Calculated properties

LiGa(SO4)2 in C2/m
functional: DFT (r2SCAN)
electronic band gap at the r2SCAN level without SOC: 5.20 eV

Fr2In4O7 in P-31m
functional: DFT (r2SCAN)
electronic band gap at the r2SCAN level without SOC: 1.85 eV

Ba$_{8}$ZrTi$_{7}$O$_{24}$ in I4mm
functional: DFT (r2SCAN)
electronic band gap at the r2SCAN level without SOC: 2.25 eV

Tl$_{3}$Sc(AsO$_{4}$)$_{2}$ in P$\bar{3}$m1
functional: DFT (r2SCAN)
electronic band gap at the r2SCAN level without SOC: 3.67 eV

Cs$_{5}$AgBr$_{4}$ in I4/mmm
functional: DFT (r2SCAN)
electronic band gap at the r2SCAN level without SOC: 1.76 eV

RaHf(AsO4)2 in C2/m
functional: DFT (r2SCAN)
electronic band gap at the r2SCAN level without SOC: 4.85 eV

CaGa2I8 in C2/m
functional: DFT (r2SCAN)
electronic band gap at the r2SCAN level without SOC: 2.56 eV

TaO(PO4) in Cc
functional: DFT (r2SCAN)
electronic band gap at the r2SCAN level without SOC: 4.21 eV

Mg$_{5}$TiO$_{4}$(BO$_{3}$)$_{2}$ in Pmc2$_{1}$
functional: DFT (r2SCAN)
electronic band gap at the r2SCAN level without SOC: 0.87 eV

PbNpBO$_{6}$ in C2
functional: DFT (r2SCAN)
electronic band gap at the r2SCAN level without SOC: 0.79 eV

Ba3SnO5 in I4/mcm
functional: DFT (r2SCAN)
electronic band gap at the r2SCAN level without SOC: 1.95 eV

TlAlMo2O8 in P-3m1
functional: DFT (r2SCAN)
electronic band gap at the r2SCAN level without SOC: 4.35 eV

Ba$_{2}$Sn$_{3}$O$_{8}$ in C2/m
functional: DFT (r2SCAN)
electronic band gap at the r2SCAN level without SOC: 2.85 eV

XeNO3F in P21/c
functional: DFT (r2SCAN)
electronic band gap at the r2SCAN level without SOC: 3.14 eV

calcium silicon nitride (CaSiN$_{2}$) in Pna2$_{1}$
functional: DFT (r2SCAN)
electronic band gap at the r2SCAN level without SOC: 3.90 eV
observed: CaSiN2 (orthorhombic, Pbca): optical gap = 4.16 eV (powder, diffuse reflection spectrum)

AgCd$_{2}$PaO$_{6}$ in C2/m
functional: DFT (r2SCAN)
electronic band gap at the r2SCAN level without SOC: 1.56 eV